Calculated properties

Crystal  Space group  Case  expt.  Method  Calculated VBM–CBM gap [eV]
CsTlInNbTe4  I222  -  -  PBE0  2.45
BeCdSeTe  Pmm2  under uniaxial strain of +1.5% in the [001] direction  -  PBEsol0  2.35
Y2CuAgC  P4/mmm  -  -  optB88-vdW  0.00
monoclinic aluminium niobate  -  -  -  DFT (LDA)  3.53
2H-tungsten telluride  -  -  WTe2 (1T', 6-layer polytype): band gap 0.06 eV (quantum spin Hall monolayer on bilayer graphene/6H-SiC, scanning tunneling spectroscopy)  GW (G0W0 from HSE06)  1.24
Ti5Ru  Cmmm  under uniaxial strain of +2% in the [100] direction  -  DFT (r2SCAN)  0.00
NbNi2  I4/mmm  -  -  BLYP  0.00
zinc metasilicate ilmenite  -  at 10 GPa  -  hybrid DFT (HSE06)  6.47
Hf4ZrS9Te  P3m1  under uniaxial strain of -1.5% in the [11-20] direction  -  r2SCAN+D3(BJ)  0.00
SbAlF6  R-3  -  -  hybrid DFT (HSE06)  6.02
In6P3AsSb2  P3m1  -1.5% uniaxial strain along [1-100], other dimensions held  -  DFT-PBEsol  0.00
AlAsSe3  C2/m  -  -  r2SCAN+D3(BJ)  1.06